Calculated properties

1. TiNiGe₂ (Pmn2₁, #31): GGA-PBE density of states within about 0.2 eV of the Fermi energy 0.421 states/eV per atom